Simulation summary

F-doped 2H-WS2 (P63/mmc, 6.25% of S sites substituted, 2.3×10²¹ cm⁻³), layered bulk, q = 0 dopants in a periodic supercell, cell fixed at the host r2SCAN+rVV10 lattice, dopant site m, spin-orbit coupling not included | TASK on r²SCAN+rVV10 geometries (remark: not checked against measurements; another form is close in energy, and other methods may prefer it; the conduction band edge is ill-defined) | shift on doping of the fourth-lowest level into which the conduction band edge splits (majority spin): 0.211 eV | spectral weight of the fourth-lowest level into which the conduction band edge splits (majority spin): 24 %